Crystal, Symmetry, System, Theory, Remark, Result
magnesia (MgO), -, "(Sc_Mg–V_O) defect complex, charge 0, spin 1/2, about C2v symmetry, nucleus: Sc with 5 O at 2.13 to 2.25 Å, part of the defect and with the most spin", PBEsol on HSE06 geometries, "transition-metal guests' couplings missed their lab check; the orbital term is left out, and may be large", isotropic ⁴⁵Sc hyperfine coupling a -39.4 MHz; axial ⁴⁵Sc hyperfine coupling b (A∥ = a + 2b) -31.6 MHz
the reaction Mo(N(CH3)2)4* → Mo(CH3NCH2)(N(CH3)2)3* + H* on Si-terminated Mo5Si3(110), -, -, r2SCAN+rVV10//rev-vdW-DF2, the same calculation in rev-vdW-DF2 missed its lab check, activation barrier from the adsorbed reactant 1.07 eV; energy of the transition state relative to the gas-phase reactant -1.65 eV
gaseous GeMe3(acac), -, name: (acetylacetonato)trimethylgermane, G0W0@ωB97X-D3(BJ)//ωB97X-D3(BJ), -, "binding energy of occupied level 7 (counted from the highest, with levels of like energy grouped) 12.8 eV; binding energy of occupied level 8 (counted from the highest, with levels of like energy grouped) 13.2 eV; binding energy of occupied level 9 (counted from the highest, with levels of like energy grouped) 13.5 eV; binding energy of occupied level 10 (counted from the highest, with levels of like energy grouped) 13.6 eV; binding energy of occupied level 11 (counted from the highest, with levels of like energy grouped) 13.9 eV; binding energy of occupied level 12 (counted from the highest, with levels of like energy grouped) 14.3 eV"
product complex of the gas-phase silylation Mo(CH2CHCH2)Cp(CO)2 + Si2Cl6 → Mo(SiCl3)Cp(CO)2 + SiCl3CH2CHCH2, -, singlet, ωB97X-D3(BJ), -, entropy at 298 K and 1 bar relative to the separated reactants -193.1 J/(mol K); C-Si distance (additional bond between the two reactants) 2.59 Å; C-Si Mayer bond order (additional bond between the two reactants) 0.12; total Hirshfeld charge on the first reactant's atoms 0.16 e
hexagonal lanthana, P-3m1, "(N_O–Si_La) defect complex, charge +3, at a 4-fold site of O, C1 symmetry, local vibrational mode: the 5th highest of 5, shared by the defect's N and Si", r2SCAN meta-GGA, "its lab check passed, but had no case like this", isotope shift of the harmonic wavenumber (¹⁵N in place of ¹⁴N at the defect's N) -14.0 cm-1; isotope shift of the harmonic wavenumber (³⁰Si in place of ²⁸Si at the defect's Si) -5.6 cm-1
P-4m2 InAlP2 with 6.8×10²⁰ Si atoms/cm³ occupying 6.25% of the Al positions, -, "ordered alloy, periodic array of neutral dopants, at the undoped r2SCAN lattice, no spin-orbit coupling", r2SCAN meta-GGA, not checked against measurements; the sampled k-points may miss some valleys, Fermi level above the conduction band edge (undoped host with as many electrons in jellium) 0.267 eV
amorphous Ga-Zn oxide (Ga:Zn = 2:1), -, "O atom (neighbours Ga at 1.84 Å (which has 4 O), Ga at 1.86 Å (4 O), Ga at 1.89 Å (5 O)), defect-free, quenched sample 3, 1 eV broadening, energy scale calibrated to ZnO's measured peak", LAK with a full core hole on r2SCAN geometries, not checked against measurements; a learned potential made the glass, peak cross-section of the O K-edge absorption (the only peak) 1.21 Mb
one C atom on free-standing pristine monolayer 1H-WS2, -, where it lands, HSE06-D3(BJ) on r2SCAN+rVV10 geometries, -, net spin moment 2 μB; calculated gap between the filled and empty levels at Γ (in a periodic sheet of 81 atoms) 2.12 eV
the third transition state in the aqueous cleavage of the Si-O bond of Si(OSiH3)2(OCH3)-OSiH3 (a cluster model of SiO2) by H3PO4, -, "3 further explicit waters, etchant at 1 mol/L, associative path; at this point: Si-O breaks", B3LYP-D4/C-PCM, -, Si-O distance (bond to the leaving group) 2.160 Å; magnitude of the imaginary frequency 65 cm-1
the gas-phase dissociation SiMe2(NHtBu) → SiMe(NHtBu) + CH3, -, -, CCSD(T)//ωB97X-D3(BJ), not checked against measurements, bond dissociation energy at 0 K 1.96 eV
CH3C(CH3)N adsorbed on Al/Cu-terminated η2-CuAl(001) (axes b < c < a), -, -, RPBE//rev-vdW-DF2, the same calculation in rev-vdW-DF2 missed its lab check, "formation energy (against CH4(g), NH3(g) and H2(g)) 2.57 eV"
Zn replacing Al near the interface of an amorphous Al2O3 layer on amorphous In3GaZn2O8, -, "1.3 Å into the amorphous Al2O3 from interface 1, at a site bonded to 4 O, Fermi level at the VBM of amorphous In3GaZn2O8, against hcp Zn and fcc Al", HISS, one site in one model; a hybrid's energy for a metal is a doubtful reference; not checked against measurements, formation energy (charge 0) 6.47 eV; formation energy (charge -1) 7.76 eV